Calculated properties

Q: What does r2SCAN+rVV10 give for C2H6AlCl3Te (space group Pbcm, no. 57)?
A: The d_NN(C–H) is 1.09 Å, the d_NN(Al–Cl) is 2.13 Å and the d_NN(C–Te) is 2.14 Å.

Task: estimate the r2SCAN+U result for Ag2Cu2F7 (space group C2/m).
Answer: d_NN(Cu–F) 1.88 Å and d_NN(Ag–F) 2.13 Å

Task: estimate the DFT (r2SCAN) result for Y2MgCu (space group P4/mmm, no. 123).
Answer: d_NN(Y–Cu) 2.99 Å and d_NN(Y–Mg) 3.39 Å

Task: estimate the DFT (r2SCAN) result for Li2Mg3H8 (space group Cmce, no. 64).
Answer: d_NN(Li–H) 1.86 Å and d_NN(Mg–H) 1.89 Å

Task: estimate the r2SCAN+rVV10 result for Sb3Te (space group R-3m, no. 166).
Answer: closest Sb–Sb contact distance 3.06 Å and d_NN(Sb–Te) 3.15 Å

Task: estimate the r2SCAN+rVV10 result for Pt2IrTe6 (space group P-31m, no. 162).
Answer: d_NN(Ir–Te) 2.65 Å and d_NN(Pt–Te) 2.70 Å

Q: What does DFT (r2SCAN) give for Sc2PdIn (space group P4/mmm, no. 123)?
A: The d_NN(Sc–Pd) is 2.85 Å and the d_NN(Sc–In) is 3.11 Å.

Task: estimate the DFT (r2SCAN) result for Ca3Pd4Al4 (space group I-43m, no. 217).
Answer: d_NN(Pd–Al) 2.43 Å and d_NN(Ca–Pd) 3.17 Å

Task: estimate the DFT (r2SCAN) result for Sc2Rh5P2 (space group P4/mmm, no. 123).
Answer: d_NN(Rh–P) 2.26 Å and d_NN(Sc–Rh) 2.82 Å

Task: estimate the DFT (r2SCAN) result for CaIrAs (space group I41md, no. 109).
Answer: d_NN(Ir–As) 2.37 Å and d_NN(Ca–Ir) 3.08 Å

Q: What does DFT (r2SCAN) give for Ag3IrO4 (space group P4122)?
A: The d_NN(Ir–O) is 1.95 Å and the d_NN(Ag–O) is 2.13 Å.

Q: What does DFT (r2SCAN) give for Na2ZnRhF7 (space group Imma, no. 74)?
A: The d_NN(Zn–F) is 1.95 Å, the d_NN(Rh–F) is 1.98 Å and the d_NN(Na–F) is 2.21 Å.

Q: What does DFT (r2SCAN) give for Pt5GaSn (space group P4/mmm, no. 123)?
A: The d_NN(Pt–Sn) is 2.72 Å, the d_NN(Pt–Ga) is 2.75 Å and the closest Pt–Pt contact distance is 2.75 Å.

Task: estimate the DFT (r2SCAN) result for LaHfCuAs3 (space group P21/m, no. 11).
Answer: d_NN(Cu–As) 2.43 Å, d_NN(Hf–As) 2.70 Å and d_NN(La–As) 3.03 Å

Task: estimate the DFT (r2SCAN) result for BaSrPd4Si2 (space group P-6m2, no. 187).
Answer: d_NN(Pd–Si) 2.52 Å, d_NN(Sr–Pd) 3.19 Å and d_NN(Ba–Pd) 3.37 Å

Q: What does DFT (r2SCAN) give for TiN (space group P63/mmc, no. 194)?
A: The d_NN(Ti–N) is 2.02 Å.

Q: What does r2SCAN+rVV10 give for TiTa4S10 (space group R3m, no. 160)?
A: The d_NN(Ti–S) is 2.43 Å and the d_NN(Ta–S) is 2.47 Å.

Q: What does DFT (r2SCAN) give for VPd6Cd (space group P4/mmm, no. 123)?
A: The closest Pd–Pd contact distance is 2.70 Å, the d_NN(V–Pd) is 2.70 Å and the d_NN(Pd–Cd) is 2.77 Å.

Q: What does DFT (r2SCAN) give for LuAgO2 (space group P63/mmc, no. 194)?
A: The d_NN(Ag–O) is 2.07 Å and the d_NN(Lu–O) is 2.23 Å.

Q: What does DFT (r2SCAN) give for WPd7Pt4 (space group P-1, no. 2)?
A: The d_NN(W–Pt) is 2.68 Å, the d_NN(Pd–Pt) is 2.71 Å, the closest Pt–Pt contact distance is 2.71 Å and the closest Pd–Pd contact distance is 2.73 Å.

Q: What does DFT (r2SCAN) give for AgMnPaS4 (space group Imma, no. 74)?
A: The d_NN(Ag–S) is 2.50 Å, the d_NN(Mn–S) is 2.56 Å and the d_NN(Pa–S) is 2.61 Å.

Q: What does r2SCAN+rVV10 give for BiAs3Se6 (space group P21/m, no. 11)?
A: The d_NN(As–Se) is 2.40 Å and the d_NN(Bi–Se) is 2.78 Å.

Task: estimate the DFT (r2SCAN) result for Ca3Mg2Ag4 (space group C2/m, no. 12).
Answer: d_NN(Mg–Ag) 2.76 Å and d_NN(Ca–Ag) 3.08 Å

Q: What does r2SCAN+rVV10 give for Rb2ScSe3 (space group Cmcm, no. 63)?
A: The d_NN(Sc–Se) is 2.46 Å and the d_NN(Rb–Se) is 3.47 Å.